compound & space group & case & method & remark & result \\
\hline
BaIrAlO6 & P-31m & - & r²SCAN & doubtful & density of states within about 0.4 eV of the Fermi energy 0.710 states/eV per atom; spin polarization around the Fermi energy -2.63 %; total-energy difference E − E(ordered P312) 204.6 meV per atom \\
Ti2Cr2CN3 & Cmm2 & +1% uniaxial strain along [001] & r²SCAN & - & density of states within about 0.4 eV of the Fermi energy 0.305 states/eV per atom; maximum spin magnetic moment on a single atom 2.584 Bohr magnetons; energy relative to the unstrained structure 1.403 meV per atom; tension-positive uniaxial stress 4.946 GPa \\
SrBaHfVO6 & F-43m & spins ferromagnetic & r²SCAN & - & density of states within about 0.4 eV of the Fermi energy 0.289 states/eV per atom; spin polarization around the Fermi energy 99.97 %; maximum spin magnetic moment on a single atom 0.832 Bohr magnetons \\
Cr3WB4 & Pc & +2.4% biaxial strain in the (001) plane & PBEsol & - & density of states within about 0.4 eV of the Fermi energy 0.621 states/eV per atom; energy relative to the unstrained structure 19.79 meV per atom; avg. in-plane stress (+ = tension) 14.65 GPa \\
Ti3Nb2V2N7 & R3m & +0.75% biaxial strain in the (0001) plane & r²SCAN & - & density of states within about 0.4 eV of the Fermi energy 0.584 states/eV per atom; avg. in-plane stress (+ = tension) 3.429 GPa \\
PtNi2Al3 & P4/mmm & on the lattice of MnNi2Al3 & LDA & - & density of states within about 0.4 eV of the Fermi energy 0.407 states/eV per atom \\
In2GaAs3 & C2/m & - & LDA & - & density of states within about 0.4 eV of the Fermi energy 0.332 states/eV per atom \\
Ru6Cd5P & Immm & - & HSE06 & - & density of states within about 0.4 eV of the Fermi energy 0.480 states/eV per atom; spin polarization around the Fermi energy -45.75 %; maximum spin magnetic moment on a single atom 1.755 Bohr magnetons \\